First-principles data

1. sarcopside-type Ni3(PO4)2, calculated at 300 K: r2SCAN+U lattice thermal conductivity (k_L) 8.5 W/(m·K), lattice thermal conductivity κ_pure of isotopically pure material 8.5 W/(m·K), lattice thermal conductivity at a grain size of 100 nm 5.3 W/(m·K), thermal diffusivity α (lattice only) 3.3 mm²/s, volumetric heat capacity at constant volume 2.60 MJ/(m³ K), mode-heat-capacity-weighted average anharmonic linewidth as a percentage of frequency 1.5
2. AgScTe2 (P-421m, no. 113): r2SCAN+rVV10 averaged Ag self-IFC 50 N/m, averaged Sc self-IFC 78 N/m, averaged Te self-IFC 98 N/m
3. Mg2FeO4 (Cmmm, no. 65): r2SCAN+U mean phonon frequency ⟨ω⟩ for Mg atoms 335 cm-1, mean phonon frequency ⟨ω⟩ for Fe atoms 363 cm-1, mean phonon frequency ⟨ω⟩ for O atoms 481 cm-1
4. Ba2HfZrS6 (Fm-3m, no. 225), conduction electrons: HSE06 + spin-orbit coupling (S²σ/τ)_max at T = 300 K subject to abs(S) ≥ 100 μV/K 13 ×10¹⁰ W/(m K² s)